Formula; Symmetry; Case; Method; Near-Fermi-level density of states (DOS, window half-width ≈ 0.2 eV) [states/eV per atom]
monoclinic WTaSiGe3; C2; constrained to the WHfSiGe3 lattice; PBEsol; 0.491